compound, case, method, remark, solute energy relative to that at its most favourable site in bulk Mo (negative values indicate a segregation tendency) [eV]
"interstitial O at the Σ23 (5 -14 3)/(-5 -13 6) asymmetric GB of bcc Mo, θ = 40.5°", "number 2 of 86 candidate sites, most stable first, ranked by a machine-learned force field, solute areal density 0.66 nm⁻²", RPBE, not checked against measurements, -2.45